Calculated properties

Pb2CdSnTe4 [P2/m, No. 10] was studied in HSE06, where its heat of formation equals -0.39 eV/atom. Within HSE06, CoGeTe [Pbca, No. 61] is found to have a heat of formation of -0.14 eV/atom. Ba3Al2GeSi [C2/c, No. 15] was studied in r2SCAN, where its heat of formation equals -0.52 eV/atom. Within r2SCAN, Co2PdNiGe8 [C2, No. 5] is found to have a heat of formation of -0.08 eV/atom. Within PET-OMat-S (machine-learned potential), Fe3S4 (triiron tetrasulfide) [C2/m, No. 12] is found to have a heat of formation of -0.41 eV/atom. Within r2SCAN, Na10AsPO8Te2 [P-4m2] is found to have a heat of formation of -1.81 eV/atom. Within PET-OMat-S (machine-learned potential), Cd6S5Se [Cm] is found to have a heat of formation of -0.64 eV/atom. V3Al2C [P4_132, No. 213] was studied in r2SCAN, where its heat of formation equals -0.49 eV/atom. CoPdNi3 [R3m, No. 160] was studied in r2SCAN, where its heat of formation equals 0.07 eV/atom. Within optB88-vdW, a freestanding sheet of Sn4PtS8Se2 [Cm, No. 8] (1 layer) is found to have a heat of formation of -0.36 eV/atom. Within rVV10, a sheet of Mg3H4Si2O9 [P31m] (1 layer) is found to have a heat of formation of -2.31 eV/atom. Ta2VN3 [R32, No. 155] was studied in RPA@r2SCAN, where its heat of formation equals -1.23 eV/atom. Mo4Co3NiGe4 [Pm] was studied in r2SCAN, where its heat of formation equals -0.10 eV/atom. Within PET-OMat-S (machine-learned potential), TiTaNb2N4 [P4mm] is found to have a heat of formation of -1.17 eV/atom. SrSbS2I [P2_1/m, No. 11] was studied in r2SCAN+SOC (remark: doubtful: it includes the strain energy of another functional's geometry), where its heat of formation equals -1.29 eV/atom. Within r2SCAN-L, TaV2W3 [P4/mmm, No. 123] (remark: doubtful: it includes the strain energy of another functional's geometry) is found to have a heat of formation of -0.05 eV/atom.